Crystal & Functional & Remark & Result \\
\hline
a single Zr adatom at an A step (with a square microfacet) of Al(111) & transition-state theory on PBEsol with r2SCAN+rVV10's prefactor & the same calculation in r2SCAN+rVV10 missed its lab check on barriers; the adatom is metastable, as it's lower once it enters or rearranges the surface & rate per path of hopping along the step's foot (25 °C) 1.2e+08 s⁻¹; rate per path of hopping along the step's foot (100 °C) 8.8e+08 s⁻¹; rate per path of hopping along the step's foot (250 °C) 8.8e+09 s⁻¹; rate per path of hopping along the step's foot (400 °C) 3.1e+10 s⁻¹ \\
isolated Sn(ads) at step B (triangular microfacet) of Zn(0001) & transition-state theory on r2SCAN+rVV10 & this method missed its lab check on barriers & rate per path of hopping along the step's foot (25 °C) 2.3e+09 s⁻¹; rate per path of hopping along the step's foot (100 °C) 8.3e+09 s⁻¹; rate per path of hopping along the step's foot (250 °C) 3.6e+10 s⁻¹ \\
single In adatom at a type-A step edge (square microfacet) of Cu(111) & transition-state theory on RPBE with r2SCAN+rVV10's prefactor & the same calculation in r2SCAN+rVV10 missed its lab check on barriers; only a scale, as the barrier is under 3 kT & rate per path of hopping along the step's foot (250 °C) 1.6e+11 s⁻¹; rate per path of hopping along the step's foot (400 °C) 2.8e+11 s⁻¹ \\
a single Ni adatom at a B step (with a triangular microfacet) of Hf(0001) & transition-state theory on PBEsol & the same calculation in r2SCAN+rVV10 missed its lab check on barriers; only a scale, as the barrier is under 3 kT & rate per path of hopping along the step's foot (250 °C) 1.8e+11 s⁻¹; rate per path of hopping along the step's foot (400 °C) 3e+11 s⁻¹ \\
a single Zr adatom at a B step (with a triangular microfacet) of Pt(111) & transition-state theory on RPBE with PBEsol's prefactor & the same calculation in r2SCAN+rVV10 missed its lab check on barriers; the adatom is metastable, as it's lower once it enters or rearranges the surface; the program warned about an electronic state & rate per path of hopping along the step's foot (25 °C) 5400 s⁻¹; rate per path of hopping along the step's foot (100 °C) 280000 s⁻¹; rate per path of hopping along the step's foot (250 °C) 2.6e+07 s⁻¹; rate per path of hopping along the step's foot (400 °C) 3.2e+08 s⁻¹ \\
single Fe adatom at a type-A step edge (square microfacet) of Ni(111) & transition-state theory on RPBE & the same calculation in r2SCAN+rVV10 missed its lab check on barriers & rate per path of hopping along the step's foot (25 °C) 1.7e+06 s⁻¹; rate per path of hopping along the step's foot (100 °C) 3.3e+07 s⁻¹; rate per path of hopping along the step's foot (250 °C) 9.5e+08 s⁻¹; rate per path of hopping along the step's foot (400 °C) 6.1e+09 s⁻¹ \\
isolated Mn(ads) at step B (triangular microfacet) of Mg(0001) & transition-state theory on PBEsol with r2SCAN+rVV10's prefactor & the same calculation in r2SCAN+rVV10 missed its lab check on barriers & rate per path of hopping along the step's foot (25 °C) 1.3e+09 s⁻¹; rate per path of hopping along the step's foot (100 °C) 5.5e+09 s⁻¹; rate per path of hopping along the step's foot (250 °C) 3e+10 s⁻¹; rate per path of hopping along the step's foot (400 °C) 7.5e+10 s⁻¹ \\
isolated Ti(ads) at step B (triangular microfacet) of Ag(111) & transition-state theory on r2SCAN+rVV10 & this method missed its lab check on barriers; the adatom is metastable, as it's lower once it enters or rearranges the surface & rate per path of hopping along the step's foot (25 °C) 1.5e+08 s⁻¹; rate per path of hopping along the step's foot (100 °C) 1.1e+09 s⁻¹; rate per path of hopping along the step's foot (250 °C) 9.8e+09 s⁻¹; rate per path of hopping along the step's foot (400 °C) 3.3e+10 s⁻¹ \\